Simulation summary

decomposition of surface-bound CH₃C(O)CHCHC(CC)CC to surface-bound CH₂C(O)CHCHC(CC)CC and hydrogen adatom on Ru(101̄1)
functional: optB88-vdW//rev-vdW-DF2
remark: not checked against measurements
reaction energy with each species adsorbed separately: -0.46 eV